DFT results

compound & case & theory & remark & segregation energy from a substitutional site in bulk Ru (negative if bound) (most stable site) [eV] \\
\hline
Ga at the coincidence boundary between Ru (0001) and trigonal α-quartz SiO2 (0001) terminated by O & 1 solute per 0.82 nm², 13:4 surface unit cell match, twist angle 13.9°, SiO2 strain -0.9% and -0.9% & r²SCAN & not checked against measurements; an idealized interface, with no sites tried inside the SiO2 & -1.14 \\